compound & system & functional & remark & free-surface segregation energy from a substitutional site in bulk Al3Sc (negative if bound) (solute on the Al3Sc fracture surface) [eV] \\
\hline
Cl-substituted Sc site at the metastable Al$_{3}$Sc(111)–N-terminal wurtzite AlN(000-1) coincidence-lattice interface & one solute atom per 1.16 nm², matched at 4:13 surface cells, rotated by 13.9°, AlN strained by 3.2% and 3.2% & r2SCAN meta-GGA & not checked against measurements; an idealized interface, with no sites tried inside the AlN; the clean interface may be only metastable; the conductor would break within itself first; the fracture surfaces are metastable & -5.46 \\